DFT (PBEsol) predicts that Zr2CuGe in P4/mmm has a density of states within about 0.2 eV of the Fermi energy of 0.734 states/eV per atom, a ⟨v_F⟩ of 3.267 10⁵ m/s, a G_VRH of 33.50 GPa, a Young's modulus (Voigt–Reuss–Hill average) of 92.53 GPa, an elastic stiffness c11 of 153.6 GPa and an elastic stiffness c12 of 109.6 GPa.

DFT (PBEsol) gives L12 FePt₃ (under biaxial strain of +1.6% in the (001) plane, other dimensions fixed) (remark: not the ground state) a density of states within about 0.2 eV of the Fermi energy of 1.167 states/eV per atom, a ⟨v_F⟩ of 3.025 10⁵ m/s, a spin polarisation of the electronic states near the Fermi level of -41.42 %, a largest local magnetic moment (spin contribution) of 3.317 μ_B, a strain energy E_s of 12.30 meV atom⁻¹ and an average in-plane stress (tensile positive) of 8.240 GPa. When unstrained FePt3 (Cu3Au type, Pm-3m) is measured, the ordered moment is 3.3 μB (for Fe, 0 K, saturation moment).

LAK gives zinc cobalt nitride (Zn₃CoN) in P4/mmm a density of states within about 0.2 eV of the Fermi energy of 0.273 states/eV per atom, a spin polarisation of the electronic states near the Fermi level of -18.53 % and a largest local magnetic moment (spin contribution) of 1.137 μ_B.

BLYP gives Ta5W in Cmmm a density of states within about 0.2 eV of the Fermi energy of 1.150 states/eV per atom.

TM predicts that WV3C4 in Amm2 (on the lattice of WSi3C4) has a density of states within about 0.2 eV of the Fermi energy of 0.673 states/eV per atom.

r2SCAN meta-GGA predicts that Hf₃Cu₂ intermetallic in I4/mmm (external pressure of 4 GPa) has a density of states within about 0.2 eV of the Fermi energy of 0.683 states/eV per atom.

HSE06 hybrid DFT predicts that Mg2ScSn in P4/mmm (at 2 GPa) has a density of states within about 0.2 eV of the Fermi energy of 0.287 states/eV per atom and a ⟨v_F⟩ of 8.121 10⁵ m/s.

DFT (PBEsol) predicts that Ca₂Rh₃Zn intermetallic in R3̄m has a density of states within about 0.2 eV of the Fermi energy of 0.887 states/eV per atom, a G_VRH of 45.32 GPa, a Young's modulus (Voigt–Reuss–Hill average) of 120.6 GPa, an elastic stiffness c11 of 192.4 GPa, an elastic stiffness c12 of 101.6 GPa and an elastic stiffness c13 of 70.65 GPa.

r2SCAN meta-GGA predicts that lead germanide (PbGe₃) in P4̄m2 has a density of states within about 0.2 eV of the Fermi energy of 0.080 states/eV per atom.

HSE06 hybrid DFT gives La₄CS₂ in Cmmm a density of states within about 0.2 eV of the Fermi energy of 0.542 states/eV per atom.

DFT-LDA predicts that cadmium lead antimonide (CdPbSb₂) in I4̄2d (at the lattice parameters of CdSnSb₂) has a density of states within about 0.2 eV of the Fermi energy of 0.102 states/eV per atom.

OFR2 predicts that NiAs-type AlP (external pressure of 2 GPa) has a density of states within about 0.2 eV of the Fermi energy of 0.149 states/eV per atom.

r2SCAN meta-GGA predicts that calcium platinum nickel germanide (Ca₂PtNiGe₂) in P4̄m2 has a density of states within about 0.2 eV of the Fermi energy of 0.670 states/eV per atom, a Drude plasma energy ħω_p averaged over directions of 4.111 eV, a Drude plasma frequency for light polarized in the basal plane of 4.661 eV, a c-axis Drude plasma frequency of 2.693 eV, an orientation-averaged ρλ product of 13.15 10⁻¹⁶ Ω m² and a basal-plane resistivity scaling figure of merit (ρ_0λ) of 10.12 10⁻¹⁶ Ω m².

AM05 gives VCo₂ intermetallic in Immm a density of states within about 0.2 eV of the Fermi energy of 1.428 states/eV per atom, a ⟨v_F⟩ of 2.392 10⁵ m/s, a spin polarisation of the electronic states near the Fermi level of -36.58 % and a largest local magnetic moment (spin contribution) of 0.773 μ_B.

DFT (PBEsol) gives VPt intermetallic in P4/mmm a density of states within about 0.2 eV of the Fermi energy of 0.682 states/eV per atom, a ⟨v_F⟩ of 4.636 10⁵ m/s, a Drude plasma energy ħω_p averaged over directions of 5.725 eV, a Drude plasma frequency for light polarized in the basal plane of 5.849 eV, a c-axis Drude plasma frequency of 5.468 eV and an orientation-averaged ρλ product of 8.374 10⁻¹⁶ Ω m².

DFT-LDA predicts that vanadium gallium germanide (V₄GaGe) in P4/mmm has a density of states within about 0.2 eV of the Fermi energy of 0.742 states/eV per atom.

revTPSS gives Al₂PAs in R3̄m (+2.4% equibiaxial strain in (0001)) a density of states within about 0.2 eV of the Fermi energy of 0.327 states/eV per atom, a strain energy E_s of 8.561 meV atom⁻¹ and an average in-plane stress (tensile positive) of 3.413 GPa.

DFT (PBEsol) gives PdNiSn₄ intermetallic in R3̄m (at the lattice parameters of CoNiSn₄) a density of states within about 0.2 eV of the Fermi energy of 0.361 states/eV per atom.

LDA (VWN) predicts that Pd₂Ag₂Al intermetallic in I4/mmm has a density of states within about 0.2 eV of the Fermi energy of 0.273 states/eV per atom.

DFT (PBEsol) gives NiSi2 in Fm-3m (+0.75% biaxial strain in the (110) plane) a density of states within about 0.2 eV of the Fermi energy of 0.301 states/eV per atom, a ⟨v_F⟩ of 6.604 10⁵ m/s, a strain energy E_s of 1.062 meV atom⁻¹ and an average in-plane stress (tensile positive) of 1.781 GPa.

PBEsol+SOC gives HfAg₂Au intermetallic in I4/mmm a density of states within about 0.2 eV of the Fermi energy of 0.529 states/eV per atom.

vdW-DF3-opt2 gives AuPd intermetallic in P3m1 a density of states within about 0.2 eV of the Fermi energy of 1.043 states/eV per atom and a ⟨v_F⟩ of 3.252 10⁵ m/s.

r²SCAN+SOC gives TaTiRu₆ intermetallic in P4/mmm a density of states within about 0.2 eV of the Fermi energy of 1.142 states/eV per atom.

r²SCAN+rVV10+SOC predicts that iron gallium silicide (FeGa₂Si) in P6₃/mmc (-1.2% equibiaxial strain in (0001)) has a density of states within about 0.2 eV of the Fermi energy of 0.358 states/eV per atom, a strain energy E_s of 4.848 meV atom⁻¹ and an average in-plane stress (tensile positive) of -5.016 GPa.

optB88-vdW gives B2 NiAl (uniaxially strained by +2% along [110], zero transverse strain) a density of states within about 0.2 eV of the Fermi energy of 0.425 states/eV per atom, a ⟨v_F⟩ of 6.974 10⁵ m/s, a strain energy E_s of 4.228 meV atom⁻¹ and a uniaxial normal stress (compression negative) of 5.282 GPa.

HSE06 hybrid DFT predicts that LuAsTe in P4/nmm has a density of states within about 0.2 eV of the Fermi energy of 0.268 states/eV per atom.

BLYP predicts that SrIr2As2 in I4/mmm has a density of states within about 0.2 eV of the Fermi energy of 0.491 states/eV per atom.

optB86b-vdW gives LaAu₂In₂ intermetallic in I4/mmm a density of states within about 0.2 eV of the Fermi energy of 0.542 states/eV per atom.

r2SCAN meta-GGA predicts that chromium gallium sulfide (CrGa₂S₄) in P3̄m1 has a density of states within about 0.2 eV of the Fermi energy of 0.507 states/eV per atom, a spin polarisation of the electronic states near the Fermi level of 78.14 % and a largest local magnetic moment (spin contribution) of 3.643 μ_B.

HSE06 hybrid DFT predicts that Zr4LiZn3 in P4/mmm has a density of states within about 0.2 eV of the Fermi energy of 0.542 states/eV per atom.

WC predicts that titanium nitride (Ti₃N) in P6₃22 (remark: doubtful: the average over energy may be far from the value at the Fermi level itself, and can even change the other way) has a density of states within about 0.2 eV of the Fermi energy of 0.587 states/eV per atom.

DFT-LDA predicts that In2Al3As3Bi2 in R3m has a density of states within about 0.2 eV of the Fermi energy of 0.138 states/eV per atom.